Simulation summary

When the (100) ZrCuF6 surface (space group C2/m, #12) (slab thickness = 8.6 Å) is calculated with hybrid DFT (HSE06), the magnetic moment per atom is 0.12 μB/atom.

We ran DFT-PBEsol on the (001) Mn6MoTi5 surface (space group Immm, #71) (slab thickness = 12.5 Å) and found that its magnetic moment per atom is 0.30 μB/atom.

We ran DFT-PBEsol on the (100) surface of TbScGe (space group I4/mmm) (8.4 Å film) and found that its magnetic moment per atom is 2.17 μB/atom.

We ran DFT-PBEsol on InPdTi (space group P-62m, #189) (remark: doubtful) and found that its magnetic moment per atom is 0.05 μB/atom.